Calculated properties

hybrid DFT (HSE06) run on Ti5Co (space group P63/mmc), (10-10) surface, 9.4 Å film finished: computed energy band gap = 0.00 eV
r²SCAN+SOC run on Sr2Pd4Sn3As (space group P-4m2, no. 115), neutral native Sr interstitial (Sr_i), 30-atom simulation cell, with respect to the elemental phases (remark: doubtful: it includes the strain energy of another functional's geometry) finished: energy of formation = 2.31 eV
DFT-PBEsol run on Ru5Co (space group P-3m1, no. 164), Cu substituting for Co (Cu_Co), dopant: Cu, 12.5% finished: length of lattice vector a = 2.674 Å, unit cell dimension c = 25.03 Å, average distance from the dopant site to its 12 nearest neighbors = 2.619 Å, ΔV_atom/V_atom = 0.238 %
hybrid DFT (HSE06) run on La3Bi2S (space group P-3m1, no. 164), P substituting for S (P_S), substitution level 1/4 finished: substitution energy E_sub = 0.82 eV
DFT-PBEsol run on Hf3P (space group I-4, no. 82) finished: elastic modulus C33 = 272.1 GPa, elastic modulus C44 = 75.89 GPa, ν_VRH = 0.267
PET-OMat-S (machine-learned potential) run on Sc5ZrAu4 (110) surface (space group P4/mmm, no. 123), slab thickness = 7.0 Å finished: surface energy γ = 1.08 J m-2
hybrid DFT (HSE06) run on trisodium bismuthide (space group P-3c1, no. 165) (remark: doubtful: it includes the strain energy of another functional's geometry) finished: formation energy from the elements = -0.46 eV atom⁻¹ [measured: Na3Bi (P63/mmc): formation enthalpy -190.5 kJ/mol, or -0.4936 eV/atom]
DFT-PBEsol run on Zr5NbCN5 (space group P4/mmm, no. 123), neutral N monovacancy (V_N) (next to 1 Nb and 5 Zr), supercell size: 48 atoms finished: DOS within ~0.4 eV of EF = 0.309 states/eV per atom
PBEsol+D3 run on LaAu2ZnGa (space group I-4m2, no. 119) finished: computed energy band gap = 0.00 eV
DFT (LDA) run on ZrNi5Si (space group P4/mmm, no. 123), Fe substituting for Ni (Fe_Ni) (12-fold site), substitution level 1/20 finished: DOS within ~0.4 eV of EF = 0.358 states/eV per atom
DFT (r2SCAN) run on LiVSi2O6 (001) surface (space group C2/c, no. 15), slab thickness = 4.9 Å finished: surface energy γ = 1.58 J m-2
SevenNet-0 (machine-learned potential) run on BaMg2P2O8 (space group P-3) finished: isotropic shear modulus μ (Hill approximation) = 24.14 GPa, VRH Young's modulus = 64.45 GPa, elastic modulus C11 = 104.0 GPa, elastic modulus C12 = 50.34 GPa, elastic modulus C13 = 45.96 GPa, elastic modulus C33 = 94.31 GPa
DFT-PBEsol run on RbNbCl6 (11-20) surface (space group R-3, no. 148), slab thickness = 4.7 Å finished: surface energy γ = 0.03 J m-2
DFT (r2SCAN) run on CoCu3Sn6 (001) surface (space group P2_1/c, no. 14), slab thickness = 9.1 Å finished: mean nearest-neighbour distance = 2.561 Å, slab thickness between the outermost nuclei = 8.417 Å, separation of the closest pair of atoms = 2.397 Å
DFT-PBEsol run on Ti4In3, (0001) film, about 12 Å thick ({0001} on the underlying hexagonal axes), with Ga for the outermost In finished: mean nearest-neighbour distance = 2.750 Å, geometric thickness (center to center of the outermost atoms) = 9.294 Å, minimum distance d_min from a substitution site to any atom in the rest of the slab = 2.695 Å
DFT-PBEsol run on Sr3Ni3Ga4 (11-20) surface (space group R3m, no. 160), slab thickness = 15.4 Å finished: surface energy γ = 1.10 J m-2
PET-OMat-S (machine-learned potential) run on Cd2ZnSSe2 (space group P3m1, no. 156) finished: formation energy from the elements = -0.65 eV atom⁻¹
r²SCAN+rVV10 run on MgLu2TiO6 (11-20) surface (space group R-3, no. 148), slab thickness = 8.1 Å finished: computed energy band gap = 3.63 eV
DFT-PBEsol run on BaLa3 (110) surface (space group P4/mmm, no. 123), slab thickness = 7.9 Å finished: WF = 2.65 eV
rev-vdW-DF2 run on Pt5SnSb (space group P4/mmm), neutral Pt vacancy (10-fold site), 28-atom cell, from the pure elements (remark: doubtful: it includes the strain energy of another functional's geometry) finished: energy of formation = 0.27 eV
DFT-PBEsol run on Mo3Co2PtAl2 (space group Pm, no. 6) finished: DOS within ~0.4 eV of EF = 0.935 states/eV per atom
DFT (r2SCAN) run on hafnium(IV) silicate (110) surface (space group I4_1/amd, no. 141), slab thickness = 9.3 Å finished: ionization potential (IP) = 8.24 eV
DFT-PBEsol run on ZrTaAg (100) surface (space group P4/nmm, no. 129), slab thickness = 8.5 Å finished: WF = 3.78 eV
LAK run on Ca2PF (010) surface (space group Pmmn, no. 59), slab thickness = 8.5 Å finished: ionization potential (IP) = 2.29 eV